DFT results

| Formula | System | Functional | Remark | Shortest bond from adsorbate Al to surface Mo [Å] | Shortest bond from adsorbate H to surface Mo [Å] | Al-N bond length within the adsorbate [Å] | C-N bond length within the adsorbate [Å] | Longest Al-H bond length within the adsorbate [Å] |
|---|---|---|---|---|---|---|---|---|
| AlH3(N(CH3)3) adsorbed on Mo(110) precovered with 5.3 Br per nm² | in-plane cell area 1.12 nm² | rev-vdW-DF2 | the layer rearranges into a higher form than its reference, and a lower one may exist; it may split as it lands | 2.60 | 1.86 | 2.02 | 1.49 | 1.78 |